* In5GaTe2Se4 (Cm): PBE+D3(BJ) average layer spacing d_avg 8.383 Å
* Hf2ZrTiS8 (P2/m): r2SCAN+D3(BJ) average layer spacing d_avg 5.831 Å
* Ga3SeS2 (C2/m): PBE+D3(BJ) average layer spacing d_avg 7.797 Å
* ZrSnS2Se2 (Pm): r2SCAN+D3(BJ) average layer spacing d_avg 6.077 Å
* In2Ga2SSe3 (Cm): r2SCAN+D3(BJ) average layer spacing d_avg 8.182 Å
* In5GaSe6 (Cm): PBE+D3(BJ) average layer spacing d_avg 8.243 Å
* MgCdCl2Br2 (Cm): PBE+D3(BJ) average layer spacing d_avg 6.102 Å
* SnGeS2Se2 (Pm): r2SCAN+D3(BJ) average layer spacing d_avg 6.031 Å
* Sb3GaSeS3Te2 (Cm): r2SCAN+D3(BJ) average layer spacing d_avg 9.350 Å
* BiSbSeTe2 (C2/m): PBE+D3(BJ) average layer spacing d_avg 9.847 Å
* TiSnS2Se2 (Pm): PBE+D3(BJ) average layer spacing d_avg 5.875 Å
* Sn3S4Se2 (Cm): PBE+D3(BJ) average layer spacing d_avg 5.888 Å
* SnSTe (Pm): PBE+D3(BJ) average layer spacing d_avg 12.20 Å
* HfTaTe4 (P2/m): r2SCAN+D3(BJ) average layer spacing d_avg 6.798 Å
* TaMoS4 (Pm): PBE+D3(BJ) average layer spacing d_avg 5.874 Å
* Bi2Sb2Te5Se (Cm): PBE+D3(BJ) average layer spacing d_avg 9.950 Å